cubic AlMn4W in F-43m, No. 216 | MACE-MPA-0 (machine-learned potential) | softest optical mode frequency at q = 0 (negative if unstable) 60.46 cm^-1
Cu2CdSnSTe3 in Cm | MACE-MPA-0 (machine-learned potential) | softest optical mode frequency at q = 0 (negative if unstable) 45.60 cm^-1
tetragonal EuGe2NiSn in I4mm, No. 107 | SevenNet-l3i5 (machine-learned potential) | softest optical mode frequency at q = 0 (negative if unstable) 57.65 cm^-1
ZrScTi2Ni8In4 in I4/mmm | PET-OMat-S (machine-learned potential) | softest optical mode frequency at q = 0 (negative if unstable) 47.69 cm^-1
rhombohedral Hf2OsV3 in R-3m, No. 166 | MACE-MPA-0 (machine-learned potential) | softest optical mode frequency at q = 0 (negative if unstable) 81.91 cm^-1
Ba3Mg2Cu2As4 in P-3m1 | SevenNet-l3i5+D3(BJ) (machine-learned potential) | softest optical mode frequency at q = 0 (negative if unstable) 43.56 cm^-1
rhombohedral Al2As3Ga5Sb4 in R3m, No. 160 | PET-OMat-S (machine-learned potential) | softest optical mode frequency at q = 0 (negative if unstable) 28.12 cm^-1
rhombohedral C4Cl3CoGeO4 in R3, No. 146, at 1 GPa | HSE06+D3(BJ) | softest optical mode frequency at q = 0 (negative if unstable) 65.00 cm^-1
cubic FeNiTaTi in F-43m, No. 216 | MACE-MPA-0 (machine-learned potential) | softest optical mode frequency at q = 0 (negative if unstable) 115.7 cm^-1
cubic F6SnTi in Fm-3m, No. 225 | SevenNet-0 (machine-learned potential) | softest optical mode frequency at q = 0 (negative if unstable) -47.65 cm^-1
monoclinic Ni5Pd2Pt2 in C2/m, No. 12 | EAM (force field) | softest optical mode frequency at q = 0 (negative if unstable) 84.30 cm^-1
Ga2CS in P-4m2 | PET-OMat-S (machine-learned potential) | softest optical mode frequency at q = 0 (negative if unstable) 146.7 cm^-1
cubic AlIrMgRh in F-43m, No. 216 | GGA-PBEsol | softest optical mode frequency at q = 0 (negative if unstable) 175.8 cm^-1
PrNiGe in P63/mmc | PET-OMat-S (machine-learned potential) (remark: doubtful: it relaxed to a cell whose proportions differ from the given one's by over 8%) | softest optical mode frequency at q = 0 (negative if unstable) 75.85 cm^-1
Hf2V3Co in R-3m | MACE-MPA-0 (machine-learned potential) | softest optical mode frequency at q = 0 (negative if unstable) 60.96 cm^-1
rhombohedral Bi2O6SrTi in R3, No. 146 | MACE-MPA-0 (machine-learned potential) | softest optical mode frequency at q = 0 (negative if unstable) 82.54 cm^-1